PBEsol predicts that W₅Mo (#12) (+1.2% equibiaxial strain in (100)) has a cell volume per atom of 15.9 Å3/atom.